Calculated properties

Task: estimate the r²SCAN+rVV10 result for KNa2PS4 [I-42m].
Answer: volume 24.4 Å³/atom

Task: estimate the r²SCAN result for Hf2Ni2Rh4B [I4/mmm].
Answer: absorption of a small sphere in water (400 to 700 nm) 9.1 μm²/μm³ and absorption of a small sphere in water (700 to 1350 nm) 2.9 μm²/μm³